First-principles data

Formula & Space group & Functional & Permittivity at 633 nm (ε1) & Permittivity at 633 nm (ε2) \\
\hline
SrAg & No. 63 & r2SCAN & -8.6 & 10 \\
NbPt$_6$Ag & No. 123 & r2SCAN & 3.2 & 50 \\
Zr$_4$In$_2$CO & No. 164 & r2SCAN & 1.1 & 17 \\
Y$_3$Zr$_7$Ir$_4$ & No. 12 & r2SCAN & 1.5 & 19 \\